DFT results

With transition-state theory on r2SCAN+rVV10, we obtain for the reaction Si-H* + AlMe2Cl → Si-AlMeCl* + CH4 (ligand exchange on a hydrogen-ended surface) on Si(100)-2×1 slab with the dangling bond of every dimer atom saturated by one H (computational cell spanning 1.18 nm^2) (remark: not checked against measurements) a lg(k/s⁻¹) for passage over the barrier from the adsorbed state at 300 °C of 2.4 and a lg(k/s⁻¹) for passage over the barrier from the adsorbed state at 400 °C of 3.8.
With transition-state theory on RPBE//r2SCAN+rVV10, we obtain for the etch step (*NH)(*O)2SiF + HF(g) + H2O(g) → (*O)2SiF2···*NH2 + H2O(g) (HF adding across the Si-N back bond, with H2O as the proton's relay; NH in place of one of the site's O neighbours) on α-cristobalite SiO2(101) with 4.9 single silanols per nm² (1.63 nm² cell) (remark: r2SCAN+rVV10 missed its lab check on barriers) a lg(k/s⁻¹) at 25 °C, reactant already adsorbed of -8.8, a lg(k/s⁻¹) at 250 °C, reactant already adsorbed of -0.2 and a lg(k/s⁻¹) at 600 °C, reactant already adsorbed of 4.4.
With transition-state theory on HSE06-D3(BJ)//r2SCAN+rVV10, we obtain for the reaction Si2H5* → SiH(SiH3)* + H* (decomposition of an adsorbed fragment; the group's H moves to a surface Si atom that is three or more bonds from its site, and its Si atom bonds to a surface Si atom that is bonded to its site) at the two atoms of one dimer (Si-Si2H5 and Si-H) on otherwise clean 2×1 surface of fully strained Si0.5Ge0.5(001) on Si, in-plane strain −2.0% (2.36 nm² simulation cell) (remark: r2SCAN+rVV10 missed its lab check on barriers; a lower path may exist; a spin crossing wasn't calculated; a structure isn't fully relaxed; one random arrangement of the alloy) a log10 of the rate constant in s⁻¹ at 400 °C of 3.4, a log10 of the rate constant in s⁻¹ at 600 °C of 5.6, a log10 of the rate constant in s⁻¹ at 800 °C of 6.9 and a log10 of the rate constant in s⁻¹ at 1000 °C of 7.9.